Calculated properties

Compound, Case, Method, Remark, "log10 of the reactive sticking probability at 300 °C, assuming no blocking by the layer"
the reaction MoCl4* → MoCl3* + Cl* on Mo(110) precovered with 5.3 Cl per nm², 1.12 nm² cell, harmonic transition-state theory on rev-vdW-DF2, "this method missed its lab check on clean surfaces' barriers; the layer rearranges into a higher form than its reference, and a lower one may exist; may be too fast, as any rise to the separated fragments isn't counted; further bonds break past the saddle", 0.0